BEEF-vdW on rescaled rev-vdW-DF2 geometries predicts that interstitial N in the Ta(110) subsurface (energetically most favourable site 2.15–4.3 Å into the slab, at 1.6 N atoms per square nanometre) (remark: the same calculation in rev-vdW-DF2 missed its lab check on pure metals) has a nitrogen absorption energy (gas reference: NH3 minus 3/2 H2, negative for exothermic uptake) of -1.56 eV and an energy relative to adsorbed N of 0.38 eV.

r²SCAN ΔSCF on r²SCAN+rVV10 geometries gives a Cl atom (bonded to Zr; one of 3 alike) of intact adsorbed ZrCl4 on amorphous Al2O3 bearing 7.2 fluorine atoms per square nanometer (adsorbed at a surface density of 0.90 × 10¹⁴ per cm²) (remark: not checked against measurements; one small patch, and a learned potential made the glass; the surface is metastable, as it has a lower form; a bond of the surface opens) a ΔEB(Cl 2p3/2) relative to Zr-bonded Cl in ZrCl4 gas of -1.13 eV, a Cl 2p3/2 initial-state shift vs. Zr-bound Cl in ZrCl4(g) of -0.30 eV and a screening term in ΔEB(Cl 2p3/2) relative to Zr-bound Cl in ZrCl4(g) of -0.83 eV.

transition-state theory on HSE06-D3(BJ)//r²SCAN+rVV10 predicts that the reaction [C4H10O2Si]H* + Hf(NMe2)4 → [C4H10O2Si]Hf(NMe2)3* + HNMe2 (Hf(NMe2)4 = tetrakis(dimethylamido)hafnium) at a full inhibitor layer of butyltrihydroxysilane (bound by Si(nBu)(OH)3 + H* → SiC4H11O2* + H2O; 2.8 per nm²) on amorphous SiO2 with 4.1 OH per nm² (1.45 nm² cell, gas at 10 Pa) (remark: not checked against measurements; an upper limit; one patch of a glass that a learned potential made; the slab has a lower form; with estimated vibrations) has an Arrhenius activation energy for desorption of the gaseous product at 250 °C of 0.45 eV, a log10[k_des(product) (s⁻¹)] at 250 °C of 12.5 and a log10 of the reaction probability per impingement at T = 250 °C of 0.0.

rev-vdW-DF2//PBE0-D3(BJ) gives the gas-phase reaction Al(C2H5)2(hfac) → Al(C2H5)2 + hfac (hfac: hexafluoroacetylacetonate) (remark: not checked against measurements) a ΔH_298K of reaction of 562.9 kJ/mol.

r²SCAN+rVV10 predicts that the reaction Si-CH3 + NH3 → Si-NH2 + CH4 of one molecule with one Si-CH3 bond in OSG (SiCOH) with one methyl group per three Si atoms (modeled as Si30C10O55H30) (after reaction at one Si–C bond (1.84 Å) chosen for its low-lying transition state, where the attacked Si had 3 O and 1 C neighbors and the leaving C had 3 H and 1 Si, at 107°, 113° and 114° to the bond) (remark: the glass is a bond-switching model) has a d(Si–N) between the attacked atom and the N from the molecule of 1.68 Å.

LDA + Kubo-Greenwood on PBEsol geometries gives a random distribution of interstitial oxygen in cubic RuSi (ruthenium monosilicide) [Pm-3m, No. 221] (11.8 defects per 100 lattice sites, static lattice, directionally averaged) (remark: not checked against measurements; the true value may be far higher, owing to localization; many defects may have changed form on relaxing; a cell changed shape, which a film might not allow) an electrical resistivity in the T → 0 limit of 351 micro-ohm cm and a ratio of residual resistivity ρ0 to defect content of 30 μΩ cm per % of sites.

r²SCAN+rVV10 gives the ligand transfer F* + AlCl(CH3)2 → CH3* + AlFCl(CH3), which hands CH3 to a top Hf atom (originally bonded to 6 F) on HfF4(100) slab (cell area 1.52 nm²) a bond length of the newly formed C–Hf bond in the product state of 2.16 Å.

DD-r²SCAN gives the Zn vacancy (V_Zn) in monoclinic InGaZnO4 (IGZO) [P2/m, No. 10] (ordered cation arrangement, net magnetization 0 μB (q = 0), 1 μB (q = -1), local-minimum rather than ground-state structure for q = 0) (remark: one charge is never the lowest (negative U); may be a broken-symmetry spin state; such values missed their lab check) a vertical emission energy for radiative capture of an electron by the defect in charge state 0 of 1.46 eV, a vertical optical transition energy for electron ionization at q = -1 of 3.71 eV, a vertical emission energy for recombination of a valence band hole with the defect in charge state -1 of 0.37 eV and an optical ionization energy (vertical) for hole detrapping from charge 0 of 2.63 eV.

r2SCAN meta-GGA gives C incorporated on the N sublattice adjacent to C incorporated on the Si sublattice (C_N–C_Si) in beta-silicon nitride [P6_3/m, No. 176] (charge -3, C1 symmetry, local vibrational mode: the highest of 2 found about its light atoms, mainly a stretch of C-C) (remark: further local modes may be missing) a Δω_harm (¹²C→¹³C at both defect C atoms) of -56.2 cm-1.

r²SCAN+rVV10 predicts that anatase TiO2 with 1 Sr for Ti and 2 F for O in 16 formula units (lowest arrangement found, stress-free, space group P-4m2) (remark: not checked against measurements) has an average bond length dav of Ti of 1.936 Å, an ECoN(Ti) of 5.8, an average bond length dav of Sr of 2.406 Å and an ECoN(Sr) of 6.

ωB97M-V//ωB97X-D3(BJ) predicts that the dissociation of gaseous TeO2(OH)2⁻ into TeO2(OH)⁻ and OH (remark: not checked against measurements) has a reaction energy for dissociation at 0 K of 1.09 eV.

r²SCAN with semicore states gives an O atom (bonded to 3 Ga at 1.83 to 1.99 Å) (the highest in coupling of 3 such) in amorphous Ga2O3 (defect-free, quenched sample 2) (remark: such values missed their lab check; a learned potential made the glass) a ¹⁷O quadrupolar coupling constant C_Q of 6.98 MHz.

RPBE ΔSCF on r²SCAN+rVV10 geometries predicts that a C atom (in C9H9O3Ru; bonded to 2 H and C, and to Ru of the surface) of the adsorbed product of the step Ru(dmbd)(CO)3 → C9H9O3Ru* + H* (Ru(dmbd)(CO)3 dissociates at a C-H bond of one of the diene's methyls; dmbd = 2,3-dimethylbutadiene) on clean Ru(0001) (adsorbed at a surface density of 0.99 × 10¹⁴ per cm²) (remark: not checked against measurements; the product may have lower forms) has a core-level C 1s binding-energy shift (relative to C bonded to 2 H, C and Ru in gaseous Ru(dmbd)(CO)3, after adding the adsorbate-free surface's work function) of -1.30 eV.

HSE06 on r²SCAN+rVV10 geometries gives the (11-20)-oriented 180° domain wall in Al0.917In0.083N with the wurtzite structure (armchair 180° wall, one random site decoration, 240 sites) (remark: not checked against measurements) an EDW of 278 mJ/m² and a mean domain-wall motion barrier (rigid planar wall, one step) of 311 mJ/m².

r2SCAN meta-GGA predicts that Nb at the Σ7 symmetric tilt grain boundary of bcc Mo with boundary plane (321) and tilt axis [-111] (replacing molybdenum 0.8 Å from the grain-boundary plane, one solute atom for every 0.93 nm²) (remark: this method missed its lab check) has an E_seg vs. substitutional solute in bulk Mo (E_seg < 0: segregation favored) of 0.05 eV.

B2GP-PLYP-D3(BJ)//ωB97X-D3(BJ) predicts that the gas-phase dissociative electron attachment e⁻ + ZnMe(NiPr2) → ZnMe⁻ + NiPr2 (remark: not checked against measurements) has an Eth (thermochemical, 0 K) of 2.38 eV.

harmonic transition-state theory on optB88-vdW//rev-vdW-DF2 predicts that the reaction NH2* → NH* + H* on Al-terminated Al3Ti(110) (remark: the same calculation in rev-vdW-DF2 missed its lab check on barriers) has a log10(kf/s⁻¹) at 200 °C of 5.2, a log10(kf/s⁻¹) at 300 °C of 6.6, a log10(kf/s⁻¹) at 400 °C of 7.6 and a 300 °C reverse rate constant per site at unit coverages, log10(k/s⁻¹) of 3.7.

r2SCAN meta-GGA gives a free-standing (110) nanofilm (thickness 1.8 nm) of cubic TiN (titanium mononitride) [Fm-3m, No. 225] (number of atomic layers: 12, T: 300 K, transport axis: [1-10]) (remark: not checked against measurements; magnetic here, unlike the bulk, perhaps spuriously; functionals differ widely on its moments) a ballistic conductance per unit width at E − EF = -0.2 eV of 16.5 G₀/nm, a ballistic conductance per unit width at E − EF = -0.1 eV of 16.6 G₀/nm, a ballistic conductance per unit width at E − EF = +0.1 eV of 18.9 G₀/nm and a ballistic conductance per unit width at E − EF = +0.2 eV of 19.2 G₀/nm.

transition-state theory on PBE0-D3(BJ) predicts that the gas-phase reaction RhHF2 → RhF + HF (remark: not checked against measurements; the saddle lies below the separated products; spin-orbit coupling is treated only roughly) has a base-10 logarithm of the high-pressure limiting rate constant (in s⁻¹) at 200 °C of 4.6, a base-10 logarithm of the high-pressure limiting rate constant (in s⁻¹) at 300 °C of 6.2 and a base-10 logarithm of the high-pressure limiting rate constant (in s⁻¹) at 400 °C of 7.2.

HSE06 hybrid DFT gives a F interstitial defect (F_i) in orthorhombic HfZrO4 (HZO) [Cmmm, No. 65] (remark: a lower state may be missing; the guest may have taken a host atom's site; this method missed its lab check) a maximum stable charge state of 1 e.

rev-vdW-DF2 gives the reaction Rh(acac)3* → Rh(CH3C(O)CHC(CH2)O)(acac)2* + H* on Rh(111) precovered with 5.1 O per nm² (1.57 nm² cell, acac: acetylacetonate) (remark: this method missed its lab check on clean surfaces' barriers) a forward barrier Ea,fwd, referenced to the adsorbed reactant of 0.37 eV and a change in transition-state energy from the clean surface, with both energies relative to the gas of 0.81 eV.

HSE06 hybrid DFT gives B incorporated on the Si sublattice adjacent to B incorporated on the Si sublattice (B_Si–B_Si) in 4H-silicon carbide (4H polytype, charge -1, spin 1/2, on the hexagonal site of Si and the hexagonal site of Si, about C1 symmetry, nucleus: C with 1 B at 1.67 Å and 2 Si at 1.87 Å, with the most spin) an isotropic ¹³C hyperfine coupling constant of 69.4 MHz, an axial component b of the carbon-13 hyperfine tensor (A∥ = a + 2b) of 53.4 MHz, an atomic spin population (Voronoi partitioning) of 0.596 electrons, a net s-electron spin within the atom's projector augmented-wave sphere of 0.020 electrons and a Np↑ − Np↓ in the atom's PAW sphere of 0.300 electrons.

LAK ΔSCF on r²SCAN geometries predicts that an O atom (bonded to 2 Si at 1.62 to 1.64 Å with an angle of 130°; 4.7 Å into the amorphous SiO2 from the electrode's outer plane) in a stack of W(110)/a-SiO2/W(110) stack with 1.8 extra O atoms per nm² (remark: atoms' shifts narrowly missed their lab check; one small model of the interface; the stack has a lower, rebuilt form; the shift's zero is unsure by a few tenths of an eV) has a ΔBE(O 1s) vs. the mean in amorphous SiO2 at 3–5.5 Å from the metal of 0.08 eV.

DFT (PBEsol) gives monoclinic (P21/c) ZrO2 with La on 12.5% of the cation sites and F on 6.25% of the anion sites (stress-free, one quasi-random Zr28La4O60F4 cell) (remark: not checked against measurements) an average high-frequency dielectric constant ε∞ of 5.06.